Calculated properties

At the OFR2 level, a (0 0 1)-oriented surface of NiZnAs (nickel zinc arsenide) (space group P4/nmm) (film thickness 16.6 Å) shows a calculated energy band gap of 0.0 eV.
According to HISS+SOC, a (11-20)-oriented surface of Ta2VC2 (tantalum vanadium carbide) (space group R-3m) (film thickness 4.6 Å) (remark: doubtful: it includes the strain energy of another functional's geometry) has a γ_surf of 3.8 J/m2.
According to HISS, a (1 1 0)-oriented surface of HfTiCu intermetallic (space group P4/mmm) (film thickness 8.6 Å) has an E_vac − E_F of 4.1 eV.
At the PET-OMat-S (machine-learned potential) level, ordered SrAl0.75In0.25 (space group Pm) shows a B_0 of 21 GPa.
According to r²SCAN+rVV10, Nb2V3Al intermetallic (space group P63/mmc) has a N(E) within ~0.4 eV of E_F of 1.024 states/eV per atom.
According to HSE12s, a (1 1 0)-oriented surface of ordered Hf0.5Zr0.5O2 (space group I41/amd) (film thickness 7.1 Å) has a calculated energy band gap of 5.0 eV.
At the HSE06 level, V_Te^{0} in Be1 Ge1 K2 Te4 (space group I-4) (calculated in a cell of 32 atoms) shows a calculated width of the largest electronic gap close to E_F of 1.550 eV and a calculated electronic gap between occupied and empty levels of 1.550 eV.
According to LDA, a (11-20)-oriented surface of ordered Ga0.5Al0.5P (space group R-3m) (film thickness 9.6 Å) has an electron affinity of 4.5 eV.
At the BEEF-vdW level, an ultrathin sheet of In1 Sb1 Te3 (space group Pnma) (number of layers: 2) shows a m_e* of 0.32 m0.
At the SCAN0 level, a neutral Te vacancy (8-fold site) in K6MnTe4 (space group P63mc) (44-atom cell) shows a calculated width of the largest electronic gap close to E_F of 1.428 eV, a calculated electronic gap between occupied and empty levels of 1.385 eV, a total magnetization of the cell of 20 Bohr magnetons and a largest atomic spin magnetic moment of 4.560 Bohr magnetons.
According to r2SCAN, Si substituting for O in rhombohedral KNbO3 (space group R3m) (1 in 21) (remark: doubtful) has a largest atomic spin magnetic moment of 0.733 Bohr magnetons.
According to HSE12s, Fe1 P1 Se1 (space group P21/c) (remark: doubtful: the cells may differ in a second way, such as a distortion that only some of them made, so their differences needn't come from the stated change) has a calculated electronic gap between occupied and empty levels of 0.688 eV.
According to BEEF-vdW, YZnGa2 intermetallic (space group P4/mmm) has a N(E) within ~0.4 eV of E_F of 0.357 states/eV per atom.
According to HSE06, V_Y^{0} in YCu2Ga2 intermetallic (space group I4/mmm) (calculated in a cell of 25 atoms) has a N(E) within ~0.4 eV of E_F of 0.396 states/eV per atom.
At the PBE0 level, Bi_Mg in MgVO3 (magnesium vanadium oxide) (space group Cmcm) (1/6 substitution) shows a calculated electronic gap between occupied and empty levels of 2.338 eV, a total magnetization of the cell of 7 Bohr magnetons and a largest atomic spin magnetic moment of 0.808 Bohr magnetons.
According to OFR2, B1 Se4 Y5 (space group I4/m) has a N(E) within ~0.4 eV of E_F of 0.339 states/eV per atom.